Simulation summary

[RPBE] CoNi3Si8 (space group Pm-3m), (221) surface, no spin: surface energy = 1.13 J/m2
[r2SCAN] Sc3CO2 (space group Immm), (105) face: surface energy = 1.44 J/m2
[PBEsol] tau-Ni21Hf2B6, (100) face, NM calculation: surface energy = 2.86 J/m2
[r2SCAN] K3BN2 (space group P21/c), (11-1) face: surface energy = 0.39 J/m2
[r2SCAN] GaZnTi6 (space group Pm-3), (100) face: surface energy = 2.01 J/m2
[r2SCAN] SnCu2TeS2 (space group Cmc21), (110) face: surface energy = 0.29 J/m2
[r2SCAN] In3AgGd2 (space group Pmm2), (110) face: surface energy = 0.93 J/m2
[r²SCAN+rVV10] Al2Mg3Se6 (space group R3), (11-23) face: surface energy = 0.56 J/m2
[r2SCAN] Ti8C3N2 (space group R-3m), (01-12) face: surface energy = 2.00 J/m2
[r²SCAN+rVV10] BaBS3 (space group P21/c), (10-2) surface: surface energy = 0.47 J/m2
[r²SCAN+rVV10] AuNa2As (space group Cmcm), (100) face: surface energy = 0.51 J/m2
[r2SCAN] Ba4H6O (space group P63mc), (10-10) face: surface energy = 0.32 J/m2
[r2SCAN] PdCoZr4 (space group I422), (321) face: surface energy = 1.81 J/m2
[r2SCAN] Pd5Ba2Ge4 (space group Cmce), (221) face: surface energy = 0.88 J/m2
[r2SCAN] MgBa2B6O12 (space group R-3), (01-15) face: surface energy = 0.45 J/m2
[r2SCAN] Ga3Fe5Ge2 (space group Cmcm), (021) face: surface energy = 1.42 J/m2